Simulation summary

At the r2SCAN+rVV10 shifted to the HSE06 gap level, S (Cc) shows a direct absorption onset at α = 1 μm⁻¹ of 3.26 eV, a calculated E_onset − Eg of 0.35 eV, a direct absorption onset at α = 10 μm⁻¹ of 3.37 eV, a coefficient of direct absorption for 589 nm light of 0.00 per μm and an ideal PCE at 0.5 μm absorber thickness (direct transitions only) of 2.2 %.
According to DFT (r2SCAN), Zn9Cu2Zr (I41/amd) has an electronic density of states at the Fermi level N(EF) of 0.17 per eV per atom.
According to DFT (r2SCAN), β1-ZnNi has a number of electrons in occupied 3d states per Ni atom of 9.1, an occupied Ni 3d band center relative to the Fermi level of -1.77 eV, a number of electrons in occupied 3d states per Zn atom of 10 and an occupied Zn 3d band center relative to the Fermi level of -7.44 eV.
According to DFT (r2SCAN), imiterite (HgAg2S2) (P21/c) has an elastic constant C44 of 17.2 GPa, an elastic constant C55 of 11.1 GPa, an elastic constant C66 of 20.0 GPa, an elastic constant C15 of 5.6 GPa, an elastic constant C25 of -0.9 GPa and an elastic constant C35 of 10.4 GPa.
At the r2SCAN shifted to the HSE06 gap level, Ta4NpO12 (I4/mmm) shows an index of refraction at 589 nm for light polarized perpendicular to the c-axis of 2.07 and an index of refraction along c at a wavelength of 589 nm of 2.24.
At the DFT (r2SCAN) level, Pt2Ni2Nb (C2/c) shows an enthalpy of formation of -0.41 eV/atom.
According to DFT (r2SCAN), Pt6Ca2GeP (Pmmn) has a ρλ product along the least favorable axis of 25.8 ×10⁻¹⁶ Ω m².
According to DFT (r2SCAN), FrClF3 (I4/mmm) has an energy above hull (E_hull) of 4 meV per atom, a density of 4.89 g/cm3 and an energy of formation including the spin-orbit interaction of -1.625 eV/atom.